{"compound": "La2LuZr3Ga4", "space_group": "C222", "method": "HSE", "calculated band gap [eV]": 0.00}
{"compound": "chalcopyrite AgInTe₂", "system": "uniaxial [110] strain of +2.25%", "measured": "unstrained AgInTe2 (I-42d): band gap = 1.0 eV", "method": "DD-RSH-CAM", "calculated band gap [eV]": 1.06}
{"compound": "scandium gallium aluminum nitride ScGaAlN₃", "space_group": "P3̄m1, no. 164", "method": "LDA (VWN)", "calculated band gap [eV]": 0.61}
{"compound": "ZrSnTe4", "space_group": "I-4", "method": "LMBJ", "calculated band gap [eV]": 0.58}